Calculated properties

Al₅MnNi₂ (space group I4/mmm) by DFT-PBEsol (remark: without LO-TO splitting) => maximum zone-center phonon frequency (no LO-TO splitting) 374 cm^-1
AuNi₂Sn (space group P4/mmm) by MACE-MPA-0 (machine-learned potential) => c44 69.50 GPa, ν_VRH 0.356, speed of sound (longitudinal, polycrystalline) 3.996 km/s, isotropic aggregate V_S 1.890 km/s, Debye temperature from elastic constants 257.6 K